ordered Hf0.5Zr0.5O2 (space group Cmmm, #65), hafnium-site bismuth (Bi(Hf)) by DFT (r2SCAN) => Bader charge of the Bi atom (defect charge +1) 2.67 e, Bader charge of the Bi atom (defect charge -1) 2.04 e